{"compound": "MgAl3B8", "space_group": "Pmmm", "system": "+1.2% biaxial strain in the (001) plane", "method": "PET-MAD-S 1.6 (machine-learned potential)", "elastic strain energy [meV/atom]": 3.208, "⟨σ∥⟩ (tension positive) [GPa]": 4.917}
{"compound": "CdSnSi2O6", "space_group": "#15", "system": "biaxial ε∥ = +1.2%, (001) plane", "method": "SevenNet-l3i5 (machine-learned potential)", "elastic strain energy [meV/atom]": 1.718, "⟨σ∥⟩ (tension positive) [GPa]": 1.655}
{"compound": "Cd2Hg2S3Se", "space_group": "#156", "system": "biaxial ε∥ = +2%, (10-10) plane", "method": "Stillinger-Weber (force field)", "elastic strain energy [meV/atom]": 7.063, "⟨σ∥⟩ (tension positive) [GPa]": 2.168}
{"compound": "Pt2GeSi", "space_group": "Pmc21", "system": "+2% biaxial strain in the (001) plane", "method": "PET-OMat-S (machine-learned potential)", "elastic strain energy [meV/atom]": 5.316, "⟨σ∥⟩ (tension positive) [GPa]": 2.532}
{"compound": "NaCl-type NaI", "system": "(110) in-plane biaxial strain of +2.4%, no out-of-plane cell relaxation", "method": "PW91", "elastic strain energy [meV/atom]": 4.029, "⟨σ∥⟩ (tension positive) [GPa]": 0.746}
{"compound": "W3MoO12", "space_group": "#25", "system": "+2.4% uniaxial strain parallel to [010]", "method": "PBE", "elastic strain energy [meV/atom]": 5.289, "σ (uniaxial, tension positive) [GPa]": 5.047}
{"compound": "CuAu-ordered InGaP2", "system": "biaxial ε∥ = +1.5%, (001) plane", "method": "PET-OMat-S (machine-learned potential)", "elastic strain energy [meV/atom]": 3.401, "⟨σ∥⟩ (tension positive) [GPa]": 1.477}
{"compound": "Ta2Si3C5", "space_group": "#156", "system": "uniaxial ε_[0001] = +1.5%, ε⊥ = 0", "method": "MACE-MPA-0 (machine-learned potential)", "elastic strain energy [meV/atom]": 3.030, "σ (uniaxial, tension positive) [GPa]": 5.404}
{"compound": "ilmenite-type LiNbO3", "system": "biaxial ε∥ = +1.2%, (0001) plane", "method": "PBE", "elastic strain energy [meV/atom]": 2.634, "⟨σ∥⟩ (tension positive) [GPa]": 3.308}
{"compound": "Fe3CoNi8", "space_group": "#47", "system": "biaxial ε∥ = -0.75%, (100) plane", "method": "EAM (force field)", "elastic strain energy [meV/atom]": 0.596, "⟨σ∥⟩ (tension positive) [GPa]": -1.188}
{"compound": "Co3O4", "space_group": "Fd-3m", "system": "+2.4% biaxial strain in the (111) plane", "method": "PBEsol", "remark": "doubtful", "elastic strain energy [meV/atom]": 10.88}
{"compound": "CsMgF3", "space_group": "Pm-3m", "system": "+2.4% biaxial strain in the (001) plane", "method": "PET-MAD-S 1.6 (machine-learned potential)", "elastic strain energy [meV/atom]": 5.600, "⟨σ∥⟩ (tension positive) [GPa]": 2.398}
{"compound": "Cs2LiIrC6N6", "space_group": "#225", "system": "biaxial ε∥ = +1.2%, (001) plane", "method": "LDA", "elastic strain energy [meV/atom]": 1.479, "⟨σ∥⟩ (tension positive) [GPa]": 1.050}
{"compound": "Ge2Si3", "space_group": "#160", "system": "biaxial ε∥ = +3%, (0001) plane", "method": "GFN1-xTB (tight binding)", "elastic strain energy [meV/atom]": 19.19, "⟨σ∥⟩ (tension positive) [GPa]": 4.196}
{"compound": "Sr2NCl", "space_group": "#166", "system": "biaxial ε∥ = -1.5%, (0001) plane", "method": "PET-MAD-S 1.6 (machine-learned potential)", "elastic strain energy [meV/atom]": 3.865, "⟨σ∥⟩ (tension positive) [GPa]": -1.828}
{"compound": "Bi2O2Se", "space_group": "#139", "system": "biaxial ε∥ = +1.6%, (110) plane", "method": "PBE", "remark": "doubtful: it includes the strain energy of another functional's geometry", "elastic strain energy [meV/atom]": -4.664}